First-principles data

With PET-MAD-S 1.6 (machine-learned potential), we obtain for YScInN₃ (space group I4mm, tetragonal) a formation enthalpy of -1.35 eV atom⁻¹.
With r2SCAN, we obtain for Ti₂CuAl (space group P4/mmm, tetragonal) a formation enthalpy of -0.27 eV atom⁻¹.
With PBEsol, we obtain for NiAgRh2 (space group I4/mmm) a formation enthalpy of 0.29 eV atom⁻¹.
With PBEsol, we obtain for CoAuAl2 (space group Fm-3m) a formation enthalpy of -0.35 eV atom⁻¹.
With BLYP, we obtain for rutile SnO₂ (started as Pnnm) a formation enthalpy of -1.64 eV atom⁻¹. Experimentally, it has a formation enthalpy of -2.01 eV/atom (tetragonal, 293 K).
With r2SCAN, we obtain for ZrV₂C₃ (space group I4/mmm, tetragonal) a formation enthalpy of -0.55 eV atom⁻¹.
With r2SCAN, we obtain for Pb₂HgTe₃ (space group P-3m1, trigonal) a formation enthalpy of -0.32 eV atom⁻¹.
With PBE, we obtain for ordered SrSe₀.₇₅S₀.₂₅ (space group Pm-3m, cubic) (remark: doubtful: it includes the strain energy of another functional's geometry) a formation enthalpy of -2.04 eV atom⁻¹.